{"compound": "YScIn", "space_group": "P63/mmc", "method": "r2SCAN", "electrons per atom (filled shells, In 5p)": 2.8, "band centre from the Fermi level (filled shells, In 5p) [eV]": -1.72}
{"compound": "MnGaICl4", "space_group": "C2/m", "method": "r2SCAN+U+rVV10", "electron mass (at 5° from the normal to the ab plane) [m_e]": 0.44, "electron mass (along b) [m_e]": 0.60, "electron mass (at 5° from a) [m_e]": 0.92}
{"compound": "SrGe2O3S2", "space_group": "P21/c", "method": "r2SCAN", "shear modulus [GPa]": 21.5, "Young's modulus [GPa]": 55.3, "Poisson ratio": 0.29, "density [g/cm³]": 3.85, "hydrostatic bulk modulus [GPa]": 41.3, "universal anisotropy index": 0.76, "expt.": "SrGe2O3S2 (monoclinic): density = 3.882 g/cm³ (calculated from X-ray cell)"}
{"compound": "Mn3Ga", "space_group": "I4/mmm", "method": "r2SCAN", "mean Bader charge (Mn) [e]": 0.20, "mean Bader charge (Ga) [e]": -0.61}
{"compound": "NaLiHSiB3O8", "space_group": "P21/c", "method": "r2SCAN", "electron mass (along c) [m_e]": 0.54, "electron mass (along b) [m_e]": 0.64, "electron mass (normal to the bc plane) [m_e]": 0.67}
{"compound": "Ba3Zn2Sn2", "space_group": "C2/m", "method": "r2SCAN", "field gradient Vzz (Zn) [×10²¹ V/m²]": 10.0, "field gradient's asymmetry (Zn)": 0.26, "quadrupole coupling size (Zn) [MHz]": 29.5, "highest NQR line (Zn) [MHz]": 8.75, "field gradient Vzz (Sn) [×10²¹ V/m²]": 18.7, "field gradient's asymmetry (Sn)": 0.53}
{"compound": "Ca2Ni3Ge", "space_group": "P63/mmc", "method": "r2SCAN", "electrons per atom (filled shells, Ni 3d)": 9.0, "band centre from the Fermi level (filled shells, Ni 3d) [eV]": -1.58, "electrons per atom (filled shells, Ge 4s)": 1.6, "band centre from the Fermi level (filled shells, Ge 4s) [eV]": -8.92, "electrons per atom (filled shells, Ge 4p)": 3.6, "band centre from the Fermi level (filled shells, Ge 4p) [eV]": -3.13}
{"compound": "Cs2AlBSe4", "space_group": "C2", "method": "r2SCAN+rVV10", "energy above hull [meV/atom]": 43, "cohesive energy [eV/atom]": 3.86, "density [g/cm³]": 4.11}